{"compound": "an O vacancy with 2 N in place of 2 O beside it near the interface of amorphous Al2O3 on amorphous InGaZnO4", "system": "0.6 Å into the amorphous Al2O3 from interface 1", "method": "DFT (r2SCAN)", "remark": "one site in one model; a metastable level in HSE06; a nearby site is lower; a lower state of another sort isn't counted; the defect moves or rebonds away from this site; includes a wider rearrangement of the stack; the same calculation in HSE06 missed its lab check", "E_t − E_v (+4/+3), a-InGaZnO4 [eV]": 1.45}
{"compound": "O vacancy with added N near the amorphous SiO2/amorphous InGaZnO4 interface", "system": "1.3 Å from interface 1 on the amorphous InGaZnO4 side", "method": "DFT (r2SCAN)", "remark": "one site in one model; the glass itself may hold the carrier; the passivant doesn't stay bonded at the defect; includes a wider rearrangement of the stack; the same calculation in HSE06 missed its lab check", "E_t − E_v (+3/0), a-InGaZnO4 [eV]": 0.74}